Calculated properties

Formula  Space group  System  Method  Mean density of states in a window of roughly ±0.2 eV centred on E_F [states/eV per atom]
ZrTa3Si2  Fmm2, #42  -  PBEsol+SOC  0.603
theta-Al2Cu  -  +2.4% (100) biaxial strain  BEEF-vdW  0.344